Calculated properties

* α-cristobalite SiO2(101) with 4.9 single silanols per nm², etch step (*O)SnF3 + HF(g) + H2O(g) → *OH + H2O(g) + SnF4(g) (HF breaking the last Sn-O back bond, with H2O as the proton's relay; once the site has reacted with 2 HF; Sn in place of the reacting Si atom; the site also has a dative bond to *OH), 1.63 nm² cell: r²SCAN+rVV10 (remark: not checked against measurements; a lower adsorbed state, with the proton already passed, may exist; a proton is already shared or passed in the adsorbed state) co-adsorption energy of both molecules before reaction (negative if bound) -1.75 eV
* rutile TiO2 with 1 B for Ti and 1 F for O in 8 formula units, lowest arrangement found, stress-free, space group P1, the ideal rutile cell's axes a ≤ b: r²SCAN+rVV10 (remark: not checked against measurements) lattice constant a 4.574 Å, lattice constant b 4.662 Å, lattice constant c 2.915 Å, volume per formula unit 31.08 Å³, largest deviation of a cell angle from 90° 0.5 degrees
* WF₆ on the fully Si–H terminated 4H-SiC(0001) surface, adsorbed as the whole molecule, 1.02 per square nanometre: ωB97M-V//r²SCAN+rVV10 (remark: not checked against measurements) adsorption energy (negative if bound) -0.24 eV
* gas-phase dissociative ionization e⁻ + HfCl3(dmp) → HfCl2(dmp)⁺ + Cl + 2 e⁻, dmp: 3-dimethylaminopropyl: PBE0-D3(BJ)//ωB97X-D3(BJ) (remark: not checked against measurements) thermochemical threshold energy at 0 K 10.45 eV